crystal & space group & functional & volume [Å³ per atom] \\
\hline
CaScNi2Al4 & Amm2 & r²SCAN & 17 \\
SrW2O6 & C2/m & GGA-PBEsol & 14 \\